Computed values

A neutral Ta vacancy (next to 3 C and 3 N) in TaNbCN (P3m1) (48-atom cell) was studied in DFT (r2SCAN), where its mean outward shift of the defect site's first shell of neighbours equals 0.064 Å and its largest shift of a host atom equals 0.087 Å.
The (100) face of Ta4AlSi (I422, tetragonal) (6.2 Å film) was studied in SOGGA, where its density of states within about 0.2 eV of the Fermi level equals 1.201 states/eV per atom.
Within DFT-PBEsol, ullmannite-type IrBiS is found to have a volume of 19.2 Å³/atom.
Within DFT-PBEsol, Pb4SnSe2Te3 (Cm, monoclinic) is found to have a calculated widest gap near the Fermi level of 0.430 eV and a calculated gap between filled and empty levels of 0.430 eV.
Within r2SCAN+D3(BJ), the (110) face of TaCuZn2 (P4mm, tetragonal) (7.9 Å film) is found to have a density of states within about 0.2 eV of the Fermi level of 0.496 states/eV per atom.
La2PtAs2 (P63/mmc, hexagonal) was studied in GAM, where its density of states within about 0.2 eV of the Fermi level equals 0.282 states/eV per atom.
Within BEEF-vdW, Pt2Bi3Te (P-3) is found to have a density of states within about 0.4 eV of the Fermi level of 0.490 states/eV per atom.
Within DFT (r2SCAN), the (010) face of KCl2 (C2/m, monoclinic) (6.5 Å film) is found to have a calculated smallest direct gap of 2.659 eV.